CsGe3Ir4 (P4/mmm) by r²SCAN+rVV10 → density 11.07 g/cm³, energy above competing phases 125 meV/atom, cohesive energy 5.58 eV/atom, states at Fermi level 0.32 per eV per atom